{"compound": "MnPdN2", "space_group": "I-42d", "method": "PET-OMat-S (machine-learned potential)", "min. optical phonon freq. at Γ (imag. as negative) [cm-1]": 44.44}
{"compound": "Cs2MnI6", "space_group": "Fm-3m", "method": "SevenNet-l3i5 (machine-learned potential)", "min. optical phonon freq. at Γ (imag. as negative) [cm-1]": 20.42}
{"compound": "LaTeSe2O", "space_group": "P4/nmm", "method": "MACE-MPA-0 (machine-learned potential)", "min. optical phonon freq. at Γ (imag. as negative) [cm-1]": 35.29}
{"compound": "TiNi7", "space_group": "P-6m2", "method": "EAM (force field)", "min. optical phonon freq. at Γ (imag. as negative) [cm-1]": 125.2}
{"compound": "Cr5Cu", "space_group": "P4/mmm", "method": "SevenNet-l3i5 (machine-learned potential)", "min. optical phonon freq. at Γ (imag. as negative) [cm-1]": 110.2}
{"compound": "half-Heusler YNiBi", "space_group": "F-43m", "system": "biaxial ε∥ = -1%, (001) plane", "method": "optB88-vdW", "min. optical phonon freq. at Γ (imag. as negative) [cm-1]": 147.8}
{"compound": "Li2SnF6", "space_group": "P321", "method": "r2SCAN", "min. optical phonon freq. at Γ (imag. as negative) [cm-1]": 63.60, "relative permittivity εr (electronic contribution, averaged over directions)": 2.103, "zero-frequency electronic refractive index (directional average)": 1.450, "double refraction (ne − no)": -0.020}
{"compound": "L21 UNi2In", "system": "biaxial ε∥ = +3.6%, (001) plane", "method": "BEEF-vdW", "min. optical phonon freq. at Γ (imag. as negative) [cm-1]": 12.98}
{"compound": "InTiTe2", "space_group": "P4/mmm", "method": "SevenNet-0 (machine-learned potential)", "min. optical phonon freq. at Γ (imag. as negative) [cm-1]": -32.40}
{"compound": "CoGaGe", "space_group": "P4/nmm", "method": "MACE-MPA-0 (machine-learned potential)", "min. optical phonon freq. at Γ (imag. as negative) [cm-1]": 105.6}
{"compound": "Ti3Nb3Ir2", "space_group": "Pmm2", "method": "PBEsol", "min. optical phonon freq. at Γ (imag. as negative) [cm-1]": 118.5}
{"compound": "Nb2NiBi", "space_group": "P21/m", "method": "HSE06", "min. optical phonon freq. at Γ (imag. as negative) [cm-1]": 51.72}
{"compound": "Pt3RuNi4", "space_group": "Pmm2", "method": "r2SCAN", "remark": "doubtful", "min. optical phonon freq. at Γ (imag. as negative) [cm-1]": 57.04}
{"compound": "K2CdH4", "space_group": "I4/mmm", "method": "SevenNet-0 (machine-learned potential)", "min. optical phonon freq. at Γ (imag. as negative) [cm-1]": -298.9}
{"compound": "CClN", "space_group": "I4mm", "system": "under 4 GPa", "method": "r²SCAN+D3(BJ)", "min. optical phonon freq. at Γ (imag. as negative) [cm-1]": 196.9}
{"compound": "Pd8Cu", "space_group": "I4/mmm", "method": "GFN1-xTB (tight binding)", "min. optical phonon freq. at Γ (imag. as negative) [cm-1]": 96.31}
{"compound": "FeAuSb4", "space_group": "P2/m", "method": "PET-OMat-S (machine-learned potential)", "min. optical phonon freq. at Γ (imag. as negative) [cm-1]": 73.60}
{"compound": "ThCr2Si2-type BaPd2As2", "system": "under 4.5 GPa", "method": "PET-OMAD-S (machine-learned potential)", "min. optical phonon freq. at Γ (imag. as negative) [cm-1]": 23.52}
{"compound": "Pb2CuWO6", "space_group": "C2/m", "method": "CHGNet 0.3.0 (machine-learned potential)", "min. optical phonon freq. at Γ (imag. as negative) [cm-1]": -76.26}
{"compound": "C2H2N2S", "space_group": "Pnma", "method": "MACE-MPA-0+D3(BJ) (machine-learned potential)", "min. optical phonon freq. at Γ (imag. as negative) [cm-1]": 44.63}
{"compound": "ordered Rb0.5K2.5As", "space_group": "P3m1", "method": "PBEsol", "min. optical phonon freq. at Γ (imag. as negative) [cm-1]": 44.03}
{"compound": "Bi4SnSe4", "space_group": "C2/m", "method": "GFN1-xTB (tight binding)", "min. optical phonon freq. at Γ (imag. as negative) [cm-1]": -123.0}
{"compound": "GaNBr", "space_group": "C2/m", "method": "rVV10", "min. optical phonon freq. at Γ (imag. as negative) [cm-1]": -37.34}
{"compound": "Co2Zn2AlSn", "space_group": "Amm2", "method": "MACE-MPA-0 (machine-learned potential)", "min. optical phonon freq. at Γ (imag. as negative) [cm-1]": 48.38}